{"compound": "glassy InGaZnO4", "system": "O atom (bonded to 2 In and 1 Ga; 3.86 Å from the defect) at an O vacancy holding two H (charge +2; as one H on metal and a hydroxyl; the missing O was bonded to 2 Ga and 1 Zn; nearest metals Ga at 1.8 Å, Ga at 1.9 Å, Zn at 2.5 Å, Zn at 3.9 Å and Ga at 3.9 Å)", "method": "r2SCAN meta-GGA", "remark": "not checked against measurements; a learned potential made the glass; without the cell's charged background, about 0.2 eV higher per unit of positive charge; with the core hole its sign may differ", "initial-state chemical shift of the O 1s binding energy from its mean in the defect-free film [eV]": -0.08, "initial-state O 1s core-level binding energy shift relative to the same atom in the defect-free structure [eV]": -0.02}